{"formula": "H2 on Rh(111) with 13.9 preadsorbed H atoms per nm²", "case": "cell cross-section 1.01 nm^2", "xc": "rev-vdW-DF2", "d_min(H–Rh), adsorbate H to surface Rh [Å]": 1.67, "length of the H–H bond in the adsorbed state [Å]": 0.96}